| formula | theory | remark | result |
|---|---|---|---|
| melt-quenched amorphous Al₁₈.₄B₁₃.₃Si₇.₄O₅₇.₈N₃ | r2SCAN+rVV10 | a learned potential made the glass | mean Born charge (Al) 2.78 e; mean Born charge (B) 2.18 e; mean Born charge (N) -1.96 e; mean Born charge (O) -1.70 e; mean Born charge (Si) 3.19 e |
| melt-quenched amorphous Si₂₁.₅B₁₆.₃O₅₁.₆N₁₀.₆ | r2SCAN+rVV10 | a learned potential made the glass | mean Born charge (B) 2.16 e; mean Born charge (N) -1.90 e; mean Born charge (O) -1.64 e; mean Born charge (Si) 3.22 e |
| melt-quenched amorphous La-Si-Ti-O (cation ratio La:Si:Ti = 56:35:9) | a learned potential | - | density 4.915 g/cm³; number density 67.399 atoms/nm³; mean coordination of the cations 6.000 |
| melt-quenched amorphous germanium-antimony-selenium (12 at.% Ge, 34 at.% Sb and 54 at.% Se) | r2SCAN+rVV10 | a learned potential made the glass | electronic dielectric constant 10.9; static dielectric constant 26.8 |
| melt-quenched amorphous Si-Ba-Nb-O (cation ratio Si:Ba:Nb = 48:29:23) | r2SCAN meta-GGA | a learned potential made the glass | static dielectric constant 9.855 |
| melt-quenched amorphous Zn-Al-Hf-In-O (cation ratio Zn:Al:Hf:In = 75:11:9:5) | r2SCAN with HSE06's shift | a learned potential made the glass | refractive index at 633 nm 1.976 |
| melt-quenched amorphous arsenic-sulfur (21 at.% As and 79 at.% S) | r2SCAN+rVV10 | a learned potential made the glass; this method failed its lab check; its conductivities tend to be low | Allen-Feldman thermal conductivity at 300 K 0.159 W/(m K); thermal diffusivity at 300 K 0.117 mm²/s |
| melt-quenched amorphous arsenic-selenium (22 at.% As and 78 at.% Se) | r2SCAN+rVV10 | a learned potential made the glass; this method failed its lab check; its conductivities tend to be low | Allen-Feldman thermal conductivity (100 K) 0.124 W/(m K); Allen-Feldman thermal conductivity (150 K) 0.131 W/(m K); Allen-Feldman thermal conductivity (200 K) 0.134 W/(m K); Allen-Feldman thermal conductivity (250 K) 0.135 W/(m K); Allen-Feldman thermal conductivity (400 K) 0.137 W/(m K); Allen-Feldman thermal conductivity (500 K) 0.138 W/(m K) |
| melt-quenched amorphous germanium-tellurium-selenium (30 at.% Ge, 38 at.% Te and 32 at.% Se) | r2SCAN+rVV10 | a learned potential made the glass | harmonic heat capacity (500 K) 0.257 J/(g K); harmonic heat capacity (600 K) 0.258 J/(g K) |
| melt-quenched amorphous Hf-Zr-La-Y-O (cation ratio Hf:Zr:La:Y = 56:20:19:5) | r2SCAN+rVV10 | a learned potential made the glass; this method failed its lab check; its conductivities tend to be low | Allen-Feldman thermal conductivity (100 K) 0.427 W/(m K); Allen-Feldman thermal conductivity (150 K) 0.586 W/(m K); Allen-Feldman thermal conductivity (200 K) 0.702 W/(m K); Allen-Feldman thermal conductivity (250 K) 0.784 W/(m K); Allen-Feldman thermal conductivity (400 K) 0.911 W/(m K); Allen-Feldman thermal conductivity (500 K) 0.949 W/(m K) |
| amorphous C41Si39N13O7 at 2.547 g/cm³ | r2SCAN+rVV10 | a learned potential made the glass | harmonic heat capacity (500 K) 1.03 J/(g K); harmonic heat capacity (600 K) 1.10 J/(g K) |
| melt-quenched amorphous Ta-Zr-O (cation ratio Ta:Zr = 70:30) | r2SCAN+rVV10 | a learned potential made the glass | electronic dielectric constant 4.48; static dielectric constant 21.2 |
| melt-quenched amorphous Hf₂₉.₇Si₄.₄O₆₁.₃N₄.₆ | r2SCAN+rVV10 | a learned potential made the glass; this method failed its lab check; its conductivities tend to be low | Allen-Feldman thermal conductivity (600 K) 0.925 W/(m K) |
| amorphous Al60Si40 oxynitride with 27% N | r2SCAN+rVV10 | a learned potential made the glass | harmonic heat capacity (500 K) 0.992 J/(g K); harmonic heat capacity (600 K) 1.05 J/(g K) |
| melt-quenched amorphous Si₀.₁₉₅B₀.₅₈₅C₀.₂₂:H (18 at.% H, ρ = 1.914 g/cm³) | r2SCAN meta-GGA | a learned potential made the glass | static dielectric constant 10.913 |
| melt-quenched amorphous germanium-antimony-selenium (31 at.% Ge, 22 at.% Sb and 47 at.% Se) | r2SCAN+rVV10 | a learned potential made the glass; this method failed its lab check; its conductivities tend to be low | Allen-Feldman thermal conductivity (100 K) 0.157 W/(m K); Allen-Feldman thermal conductivity (150 K) 0.167 W/(m K); Allen-Feldman thermal conductivity (200 K) 0.170 W/(m K); Allen-Feldman thermal conductivity (250 K) 0.172 W/(m K); Allen-Feldman thermal conductivity (400 K) 0.174 W/(m K); Allen-Feldman thermal conductivity (500 K) 0.175 W/(m K) |